DFT results

CaTaNO2 (space group I4/mcm) | RPA@r²SCAN | ΔH<sub>f</sub>: -2.54 eV/atom